According to r²SCAN, TaV2Ni (Ama2, orthorhombic) has a ρ_calc of 10.30 g/cm3, a mean distance to the closest neighbouring atom of 2.456 Å, an a-axis length of 4.747 Å, a lattice constant b of 6.837 Å, a c-axis lattice parameter of 6.787 Å and a mean interatomic distance between tantalum and its 14 nearest neighbouring atoms of 2.793 Å.
According to r²SCAN, La4OsRhFe2Si8 (Cm) has a ρ_calc of 6.611 g/cm3, a mean distance to the closest neighbouring atom of 2.553 Å, an a-axis length of 8.464 Å, a lattice constant b of 8.186 Å, a c-axis lattice parameter of 8.849 Å and an angle between the a and c axes of the conventional cell of 103.8 degrees.
At the r²SCAN level, Ni6Au2SnPb11 (Pm, monoclinic) shows a ρ_calc of 11.69 g/cm3, a mean distance to the closest neighbouring atom of 2.735 Å, an a-axis length of 7.744 Å, a lattice constant b of 4.443 Å, a c-axis lattice parameter of 13.23 Å and an angle between the a and c axes of the conventional cell of 101.1 degrees.
At the GGA-PBEsol level, PdPtSe4 (P21/c) shows a ρ_calc of 8.876 g/cm3, a mean distance to the closest neighbouring atom of 2.535 Å, an a-axis length of 6.142 Å, a lattice constant b of 6.133 Å, a c-axis lattice parameter of 6.132 Å and an angle between the a and c axes of the conventional cell of 90.61 degrees.
At the GGA-PBEsol level, ordered LiBa0.5Sr0.25Ca0.25P (C2/m, monoclinic) shows a ρ_calc of 3.449 g/cm3, a mean distance to the closest neighbouring atom of 2.733 Å, an a-axis length of 17.62 Å, a lattice constant b of 4.400 Å, a c-axis lattice parameter of 7.630 Å and an angle between the a and c axes of the conventional cell of 115.6 degrees.
At the r²SCAN level, Ti2In2P (R-3m, rhombohedral) shows a ρ_calc of 5.894 g/cm3, a mean distance to the closest neighbouring atom of 2.572 Å and a mean interatomic distance between phosphorus and its 6 nearest neighbouring atoms of 2.388 Å.
At the r²SCAN level, Si2Ge3C3 (Cm, monoclinic) shows a ρ_calc of 4.719 g/cm3, a mean distance to the closest neighbouring atom of 1.996 Å, an a-axis length of 6.797 Å, a lattice constant b of 6.756 Å, a c-axis lattice parameter of 5.813 Å and an angle between the a and c axes of the conventional cell of 125.2 degrees.
According to r²SCAN, Pd10ZnCuBi2 (I4/mmm, tetragonal) has a ρ_calc of 11.23 g/cm3, a mean distance to the closest neighbouring atom of 2.738 Å, an a-axis length of 5.547 Å, a c-axis lattice parameter of 15.49 Å, a mean interatomic distance between zinc and its 12 nearest neighbouring atoms of 2.749 Å and a mean interatomic distance between copper and its 12 nearest neighbouring atoms of 2.745 Å.
At the r²SCAN level, ordered W2.5Mo0.5Ni (P-4m2, tetragonal) shows a ρ_calc of 16.16 g/cm3, a mean distance to the closest neighbouring atom of 2.509 Å, an a-axis length of 4.895 Å, a c-axis lattice parameter of 4.856 Å and a mean interatomic distance between nickel and its 12 nearest neighbouring atoms of 2.729 Å.
According to HSE06+D3, Bi4Sb2Se4S2Te3 (P-1, triclinic) has a ρ_calc of 6.845 g/cm3, a mean distance to the closest neighbouring atom of 2.782 Å, an a-axis length of 7.179 Å, a lattice constant b of 7.185 Å, a c-axis lattice parameter of 10.25 Å and a mean interatomic distance between bismuth and its 6 nearest neighbouring atoms of 3.017 Å.
According to r²SCAN, ZrTaAlC (Imm2, orthorhombic) has a ρ_calc of 8.270 g/cm3, a mean distance to the closest neighbouring atom of 2.378 Å, an a-axis length of 3.189 Å, a lattice constant b of 28.32 Å, a c-axis lattice parameter of 5.535 Å and a mean interatomic distance between tantalum and its 3 nearest neighbouring atoms of 2.193 Å.
According to GGA-PBEsol, Rb2KNaPb4Sb4 (Cm) has a ρ_calc of 5.769 g/cm3, a mean distance to the closest neighbouring atom of 3.129 Å, an a-axis length of 26.31 Å, a lattice constant b of 4.540 Å, a c-axis lattice parameter of 7.812 Å and an angle between the a and c axes of the conventional cell of 107.1 degrees.
According to r²SCAN, Hf6HgPb2 (P-62m) has a ρ_calc of 13.86 g/cm3, a mean distance to the closest neighbouring atom of 2.910 Å, an a-axis length of 7.843 Å, a c-axis lattice parameter of 3.791 Å and a mean interatomic distance between lead and its 9 nearest neighbouring atoms of 3.025 Å.
At the r²SCAN level, TiMoCo6Al4 (I4/mmm, tetragonal) shows a ρ_calc of 7.131 g/cm3, a mean distance to the closest neighbouring atom of 2.460 Å, an a-axis length of 3.892 Å, a c-axis lattice parameter of 18.61 Å, a mean interatomic distance between molybdenum and its 12 nearest neighbouring atoms of 2.654 Å and a mean interatomic distance between titanium and its 12 nearest neighbouring atoms of 2.654 Å.
According to r²SCAN, V5Se2S2 (C2/m, monoclinic) has a ρ_calc of 5.913 g/cm3, a mean distance to the closest neighbouring atom of 2.381 Å, an a-axis length of 12.71 Å, a lattice constant b of 3.245 Å, a c-axis lattice parameter of 8.879 Å and an angle between the a and c axes of the conventional cell of 133.0 degrees.
At the r2SCAN+rVV10 level, GaB2N3 (Amm2) shows a ρ_calc of 3.657 g/cm3, a mean distance to the closest neighbouring atom of 1.518 Å, an a-axis length of 6.300 Å, a lattice constant b of 8.164 Å, a c-axis lattice parameter of 4.710 Å and a mean interatomic distance between boron and its 3 nearest neighbouring atoms of 1.460 Å.
According to GGA-PBEsol, Y3In3Se2S4 (P1, triclinic) has a ρ_calc of 4.856 g/cm3, a mean distance to the closest neighbouring atom of 2.825 Å, an a-axis length of 6.840 Å, a lattice constant b of 6.840 Å, a c-axis lattice parameter of 7.908 Å and a mean interatomic distance between selenium and its 3 nearest neighbouring atoms of 2.857 Å.
According to r²SCAN, Mg4ScTi3Rh4Pt4 (P-42m, tetragonal) has a ρ_calc of 10.03 g/cm3, a mean distance to the closest neighbouring atom of 2.686 Å, an a-axis length of 6.372 Å, a c-axis lattice parameter of 6.026 Å, a mean interatomic distance between scandium and its 14 nearest neighbouring atoms of 2.901 Å and a mean interatomic distance between titanium and its 14 nearest neighbouring atoms of 2.882 Å.
According to HSE06, ordered Ba0.75Ca0.25Te0.75Se0.25 (Amm2, orthorhombic) has a ρ_calc of 4.843 g/cm3, a mean distance to the closest neighbouring atom of 3.297 Å, an a-axis length of 4.820 Å, a lattice constant b of 13.50 Å, a c-axis lattice parameter of 9.634 Å and a mean interatomic distance between selenium and its 6 nearest neighbouring atoms of 3.333 Å.
According to r²SCAN, HfTiPd (Pnma, orthorhombic) has a ρ_calc of 10.07 g/cm3, a mean distance to the closest neighbouring atom of 2.582 Å, an a-axis length of 6.406 Å, a lattice constant b of 4.420 Å, a c-axis lattice parameter of 7.755 Å and a mean interatomic distance between palladium and its 9 nearest neighbouring atoms of 2.803 Å.
According to r²SCAN, V3WB8 (P6/mmm, hexagonal) has a ρ_calc of 7.297 g/cm3, a mean distance to the closest neighbouring atom of 1.913 Å, an a-axis length of 6.022 Å, a c-axis lattice parameter of 3.066 Å, a mean interatomic distance between vanadium and its 12 nearest neighbouring atoms of 2.311 Å and a mean interatomic distance between tungsten and its 12 nearest neighbouring atoms of 2.338 Å.
At the r²SCAN level, Ti2TaSi6 (C222) shows a ρ_calc of 5.819 g/cm3, a mean distance to the closest neighbouring atom of 2.556 Å, an a-axis length of 4.738 Å, a lattice constant b of 8.175 Å, a c-axis lattice parameter of 6.560 Å and a mean interatomic distance between silicon and its 10 nearest neighbouring atoms of 2.667 Å.
At the r²SCAN level, Pt6Ag2Zn (Fmmm, orthorhombic) shows a ρ_calc of 17.36 g/cm3, a mean distance to the closest neighbouring atom of 2.754 Å, an a-axis length of 3.906 Å, a lattice constant b of 11.77 Å, a c-axis lattice parameter of 12.08 Å and a mean interatomic distance between silver and its 12 nearest neighbouring atoms of 2.805 Å.
At the r²SCAN level, Ta5VNi2 (P-4m2, tetragonal) shows a ρ_calc of 14.23 g/cm3, a mean distance to the closest neighbouring atom of 2.564 Å, an a-axis length of 5.035 Å, a c-axis lattice parameter of 4.941 Å, a mean interatomic distance between tantalum and its 14 nearest neighbouring atoms of 2.908 Å and a mean interatomic distance between vanadium and its 14 nearest neighbouring atoms of 2.906 Å.